Formula & System & Functional & Remark & Isotropic ²⁹Si hyperfine parameter A_iso [MHz] & ²⁹Si anisotropic hyperfine parameter b (with A∥ = a + 2b) [MHz] \\
\hline
4H-SiC & cadmium incorporated on the silicon sublattice, 4H polytype, charge +1, spin 3/2, on the hexagonal site of Si, about C3v symmetry, nucleus: Si with 4 C at 1.86 to 1.88 Å, 1.86 Å from the atom with the most spin, mean of 3 alike, the higher in isotropic coupling's size of 2 such & PBEsol on HSE06 geometries & the isotropic part lacks core polarization & 4.21 & -0.36 \\